Hf4ZnSn (C2/m), (010) surface, 5.4 Å film by PET-OMat-S (machine-learned potential) → surface energy per unit area 1.69 J/m2
orthorhombic BaCl2 (Pnma), (001) surface, 4.7 Å film by r²SCAN (remark: doubtful: it includes the strain energy of another functional's geometry) → surface energy per unit area 0.23 J/m2
alpha-V2O5 (Pmmn), (010) surface, 17.5 Å film by CHGNet 0.3.0 (machine-learned potential) → surface energy per unit area 0.46 J/m2
TiHfCN (R-3m), (11-20) surface, 7.8 Å film by MACE-MPA-0 (machine-learned potential) → surface energy per unit area 2.88 J/m2
orthorhombic TiNiSi, (001) surface plane, t$_{film}$ = 10.5 Å by LDA (remark: doubtful: it includes the strain energy of another functional's geometry) → surface energy per unit area 3.22 J/m2
NiCu6 (C2/m), (001) surface, 7.6 Å film by MEAM (force field) → surface energy per unit area 1.44 J/m2
SnTe$_{2}$ (Pa$\bar{3}$, cubic), (001) surface plane, t$_{film}$ = 3.7 Å by GGA-PBEsol → surface energy per unit area 0.30 J/m2
B2 PdAl, (110) surface plane, t$_{film}$ = 12.9 Å by MEAM (force field) → surface energy per unit area 1.47 J/m2
NbW$_{2}$CrP$_{2}$ (P4mm, tetragonal), (110) surface plane, t$_{film}$ = 6.8 Å by PET-OMat-S (machine-learned potential) → surface energy per unit area 1.71 J/m2
ordered HgS$_{0.5}$Se$_{0.5}$ (P3m1, trigonal), (11$\bar{2}$0) surface plane, t$_{film}$ = 6.4 Å by PW91 (remark: doubtful: it includes the strain energy of another functional's geometry) → surface energy per unit area 0.13 J/m2
ordered Zr$_{0.5}$Ti$_{0.5}$Si (Pmc2$_{1}$, orthorhombic), (010) surface plane, t$_{film}$ = 15.4 Å by LDA (remark: doubtful: it includes the strain energy of another functional's geometry) → surface energy per unit area 2.76 J/m2
marcasite-type RuSb$_{2}$, (100) surface plane, t$_{film}$ = 9.0 Å by PET-OMat-S (machine-learned potential) → surface energy per unit area 1.54 J/m2
InGaO$_{3}$ (R$\bar{3}$, rhombohedral), (0001) surface plane, t$_{film}$ = 18.6 Å by PBEsol+D3(BJ) (remark: doubtful: it includes the strain energy of another functional's geometry) → surface energy per unit area 1.63 J/m2
W2Mo (Fmmm), (001) surface, 13.5 Å film by PET-OMAD-S (machine-learned potential) → surface energy per unit area 3.46 J/m2
tetragonal Mn$_{2}$As, (001) surface plane, t$_{film}$ = 12.6 Å by GGA-PBEsol (remark: doubtful: it includes the strain energy of another functional's geometry) → surface energy per unit area 1.37 J/m2
B1 ZnO, (110) surface plane, t$_{film}$ = 10.6 Å by GGA-PBEsol → surface energy per unit area 1.63 J/m2
InAlPSb (P3m1, trigonal), (11$\bar{2}$0) surface plane, t$_{film}$ = 6.4 Å by GGA-PBE → surface energy per unit area 0.32 J/m2
Fe2CoPd (P4/mmm), (110) surface, 7.8 Å film by WC (remark: doubtful: it includes the strain energy of another functional's geometry) → surface energy per unit area 2.32 J/m2
hexagonal close-packed Pb, (0001) surface plane, t$_{film}$ = 11.9 Å by GGA-PBE → surface energy per unit area 0.23 J/m2; vs expt.: Pb (Fm-3m): mean surface energy = 0.56 J/m² (generally measured just below the melting point)
MgCd4Se5 (I-4m2), (100) surface, 6.4 Å film by PBE+D3(BJ) (remark: doubtful: it includes the strain energy of another functional's geometry) → surface energy per unit area 0.58 J/m2
ZnBi (Pbca, orthorhombic), (010) surface plane, t$_{film}$ = 12.2 Å by WC (remark: doubtful: it includes the strain energy of another functional's geometry) → surface energy per unit area 0.33 J/m2
YAlN$_{2}$ (R$\bar{3}$m, rhombohedral), (11$\bar{2}$0) surface plane, t$_{film}$ = 8.0 Å by PET-MAD-S 1.6+D3(BJ) (machine-learned potential) → surface energy per unit area 2.44 J/m2
Pt$_{2}$CuAl$_{6}$ (P$\bar{3}$m1, trigonal), (10$\bar{1}$0) surface plane, t$_{film}$ = 3.6 Å by GGA-PBEsol (remark: doubtful: it includes the strain energy of another functional's geometry) → surface energy per unit area 1.67 J/m2
zinc blende GaSb (F$\bar{4}$3m, cubic), (110) surface plane, t$_{film}$ = 4.4 Å by PET-OMat-S+D3(BJ) (machine-learned potential) → surface energy per unit area 0.58 J/m2